Calculated properties

| crystal | case | theory | remark | result |
|---|---|---|---|---|
| Ni(iPr-dad)2 adsorbed on Ni(111) | iPr-dad: 1,4-diisopropyl-1,4-diazabutadiene | r2SCAN+rVV10//rev-vdW-DF2 | the same calculation in rev-vdW-DF2 missed its lab check on binding energies | G_ads (harmonic), 10 Pa, 200 °C -1.31 eV; G_ads (harmonic), 10 Pa, 300 °C -0.97 eV; G_ads (harmonic), 10 Pa, 400 °C -0.64 eV |
| gas-phase reaction W(NEtMe)5 → WH(NEtMe)4 + MeN=CHMe | - | PBE0-D3(BJ) | - | modulus of the imaginary harmonic frequency of the transition structure 328 cm^-1; r‡(C···H), breaking 1.838 Å; r‡(W···N), breaking 2.322 Å; W-H distance of the forming bond at the TS 1.835 Å |
| gaseous ZnCl(OH) | name: chloro(hydroxo)zinc | PBE0-D3(BJ)//ωB97X-D3(BJ) | not checked against measurements | IP_vert 10.92 eV; IE_ad 10.93 eV; EA_ad 0.71 eV; first VDE of the corresponding monoanion 2.12 eV |
| B on Si's site with added H near the interface of HfO2/SiO2 on Si0.75Ge0.25(001) strained to Si | 3.1 Å deep in Si₀.₇₅Ge₀.₂₅, from interface 1 at its top (001) face bordering SiO₂ | DFT-HSE06 | one site in one model; not checked against measurements | binding energy of H relative to a free H atom (positive if bound), charge state -1 before and after binding 1.25 eV; hydrogen binding energy referenced to the free atom (Fermi energy at the Si₀.₇₅Ge₀.₂₅ valence-band maximum, positive if favourable) 2.18 eV; BE w.r.t. free H atom (positive = bound, midgap EF in Si₀.₇₅Ge₀.₂₅) 1.72 eV; binding energy relative to an isolated H atom with the Fermi level at the conduction band minimum of Si₀.₇₅Ge₀.₂₅ (positive = bound) 1.26 eV |
| amorphous 5:1:6 indium-gallium-zinc oxide | In atom (bonded to 5 O at 2.08 to 2.17 Å), sample 4, generated by quenching, no defect introduced | r2SCAN with semicore states | such values missed their lab check, which had only other elements; a learned potential made the glass | ¹¹⁵In C_Q 133 MHz |
| B1 zirconium nitride | Re(Zr) defect | DFT-r2SCAN | not checked against measurements | diagonal component of the isotropic elastic dipole tensor, P11 = P22 = P33 (positive for lattice expansion) -7.5 eV |
| bare copper(111) | tetrakis(dimethylamido)hafnium adsorbed on a full inhibitor layer of hexafluoroacetylacetone (enol) (bound by Hhfac → C5HO2F6* + ½ H2; 2.7 per nm²), 1.48 nm² surface unit cell, gas-phase pressure of 10 Pa | transition-state theory on optB88-vdW//r2SCAN+rVV10 | not checked against measurements; with estimated vibrations | log10 of the equilibrium fractional coverage by the intact molecule at 250 °C, ignoring reactions -8.1 |
| noncrystalline SiO₂ surface with 4.1 OH per 100 Å² | etch step (*O)3SiF + H2O(g) + H2O(g) → (*O)2SiF(OH) + *OH + H2O(g) (H2O breaking the Si-O back bond, with a second H2O as the proton's relay), central Si with r(Si–F) = 1.58 Å and r(Si–O) = 1.60, 1.61, 1.63 Å before reaction, scissile bond 1.61 Å, A_cell = 1.45 nm² | RPBE//r2SCAN+rVV10 | not checked against measurements; one patch of a glass that a learned potential made; one site of one small amorphous model; other bonds change too; the reference surface relaxed to a lower form; the surface is metastable, as it has a lower form | ΣE(isolated products) − ΣE(isolated reactants) -1.06 eV; final-state energy relative to the separated reactants (products still adsorbed) -1.40 eV; E_des of the gaseous product 0.33 eV |